At the r2SCAN + Boltzmann transport with electron-phonon scattering level, Mo2CoB2 [Immm] (axes a < b < c) (remark: this method missed its lab check on Hall coefficients for a constant mean free path) shows an ordinary low-field Hall coefficient RH for B ∥ a at 295 K (negative for electrons) of 0.484 ×10⁻¹⁰ m³/C, a normal Hall coefficient at 295 K (low field along b, negative for n-type conduction) of -1.78 ×10⁻¹⁰ m³/C, an ordinary weak-field Hall coefficient at 295 K with the field along the c axis (negative for electron-like carriers) of 2.18 ×10⁻¹⁰ m³/C, a direction-averaged ordinary low-field Hall coefficient RH at 295 K (negative for electrons) of 0.294 ×10⁻¹⁰ m³/C and a 295 K Hall mobility calculated from directional means (phonon scattering only) of 1.5 cm²/(V s).
At the r2SCAN + SOC + Boltzmann transport with a constant relaxation time level, Li2CuSn2 [I41/amd] (r2SCAN structure) (remark: the same calculation in r2SCAN missed its lab check on Hall coefficients for a constant mean free path) shows an ordinary low-field Hall coefficient RH for B ∥ a at 295 K (negative for electrons) of 3.32 ×10⁻¹⁰ m³/C, an ordinary weak-field Hall coefficient at 295 K with the field along the c axis (negative for electron-like carriers) of 1.34 ×10⁻¹⁰ m³/C and a direction-averaged ordinary low-field Hall coefficient RH at 295 K (negative for electrons) of 2.67 ×10⁻¹⁰ m³/C.
According to PBEsol + Boltzmann transport with a constant mean free path, YRuSi [Pnma] (r2SCAN structure, axes b < a < c) (remark: the same calculation in r2SCAN missed its lab check; so anisotropic that a polycrystal's value can lie far from the mean) has an ordinary low-field Hall coefficient RH for B ∥ a at 295 K (negative for electrons) of 3.79 ×10⁻¹⁰ m³/C, a normal Hall coefficient at 295 K (low field along b, negative for n-type conduction) of 7.99 ×10⁻¹⁰ m³/C, an ordinary weak-field Hall coefficient at 295 K with the field along the c axis (negative for electron-like carriers) of 5.52 ×10⁻¹⁰ m³/C and a direction-averaged ordinary low-field Hall coefficient RH at 295 K (negative for electrons) of 5.77 ×10⁻¹⁰ m³/C.
According to HSE06 + Boltzmann transport with a constant mean free path, RhBi3 [Pnma] (r2SCAN structure, axes b < a < c) (remark: the same calculation in r2SCAN missed its lab check; without dispersion, so weakly bound layers or chains may lie too far apart; the mean Hall coefficient's sign depends on the scattering that is assumed; so anisotropic that a polycrystal's value can lie far from the mean) has an ordinary low-field Hall coefficient RH for B ∥ a at 295 K (negative for electrons) of 1.10 ×10⁻¹⁰ m³/C, a normal Hall coefficient at 295 K (low field along b, negative for n-type conduction) of 0.548 ×10⁻¹⁰ m³/C, an ordinary weak-field Hall coefficient at 295 K with the field along the c axis (negative for electron-like carriers) of 5.68 ×10⁻¹⁰ m³/C and a direction-averaged ordinary low-field Hall coefficient RH at 295 K (negative for electrons) of 2.44 ×10⁻¹⁰ m³/C.